Calculated properties

| Crystal | Case | Method | Remark | Quadrupole coupling C_Q of ¹⁷O [MHz] |
|---|---|---|---|---|
| amorphous InGaZnO4 with a low mass density of 5.24 g cm⁻³ | O atom (bonded to 1 In, 1 Ga and 1 Zn; 2.35 Å from the defect) at interstitial H (charge +1; as a hydroxyl; nearest metals Zn at 2.4 Å, In at 2.6 Å, In at 2.9 Å, In at 3.1 Å and Ga at 3.2 Å) | LAK on r²SCAN geometries | such values missed their lab check; a learned potential made the glass | 3.97 |